crystal; system; method; remark; +1/0 ionization level above the VBM of bixbyite In₂O₃ [eV]
interstitial H defect in the near-interface region of an amorphous Al₂O₃/bixbyite In₂O₃(001) stack; 2.3 Å into the bixbyite In2O3 from interface 1, bonded to 1 O at charge +1, bonded to 2 In at charge -1; TASK; "one site in one model; one charge is only metastable; the same calculation in HSE06 missed its lab check"; 4.74